Computed values

Q: What does DFT-r2SCAN give for Hf6Fe5Cu (Immm)?
A: The mean Bader charge (Hf) is 1.28 e, the mean Bader charge (Fe) is -1.32 e and the mean Bader charge (Cu) is -1.10 e.

Q: What does DFT-r2SCAN give for BaLaCo4P4 (P4/mmm)?
A: The mean Bader charge (Ba) is 1.30 e, the mean Bader charge (La) is 1.54 e, the mean Bader charge (Co) is 0.13 e and the mean Bader charge (P) is -0.84 e.

Q: What does r2SCAN+rVV10 give for Ca8As5I (I-4)?
A: The mean Bader charge (Ca) is 1.40 e, the mean Bader charge (As) is -2.05 e and the mean Bader charge (I) is -0.92 e.

Q: What does r2SCAN+rVV10 give for Tl3NdDy2Te6 (C2/m)?
A: The mean Bader charge (Tl) is 0.50 e, the mean Bader charge (Nd) is 1.75 e, the mean Bader charge (Dy) is 1.77 e and the mean Bader charge (Te) is -1.13 e.

Q: What does r2SCAN+rVV10 give for Ba2YbInSe5 (Cmc21)?
A: The mean Bader charge (Ba) is 1.45 e, the mean Bader charge (Yb) is 1.76 e, the mean Bader charge (In) is 1.10 e and the mean Bader charge (Se) is -1.15 e.

Q: What does r2SCAN+rVV10 give for TlHg2InBr8 (P-1)?
A: The mean Bader charge (Tl) is 0.71 e, the mean Bader charge (Hg) is 0.74 e, the mean Bader charge (In) is 1.52 e and the mean Bader charge (Br) is -0.46 e.

Task: estimate the DFT-r2SCAN result for WGe2 (I4/mmm).
Answer: mean Bader charge (W) 0.36 e and mean Bader charge (Ge) -0.18 e

Task: estimate the DFT-r2SCAN result for HfRh8Sb2 (Immm).
Answer: mean Bader charge (Hf) 1.79 e, mean Bader charge (Rh) -0.38 e and mean Bader charge (Sb) 0.61 e

Task: estimate the DFT-r2SCAN result for LaIrIn (Pnma).
Answer: mean Bader charge (La) 1.44 e, mean Bader charge (Ir) -1.64 e and mean Bader charge (In) 0.20 e

Q: What does DFT-r2SCAN give for Y4ScIn3 (R-3m)?
A: The mean Bader charge (Y) is 1.33 e, the mean Bader charge (Sc) is 0.66 e and the mean Bader charge (In) is -1.99 e.

Task: estimate the r2SCAN+rVV10 result for C16H12O5Zn (P2/c).
Answer: mean Bader charge (Zn) 1.44 e, mean Bader charge (H) 0.16 e, mean Bader charge (C) 0.19 e and mean Bader charge (O) -1.27 e

Q: What does DFT-r2SCAN give for Ba16Nb5N19 (P-1)?
A: The mean Bader charge (Ba) is 1.36 e, the mean Bader charge (Nb) is 2.16 e and the mean Bader charge (N) is -1.72 e.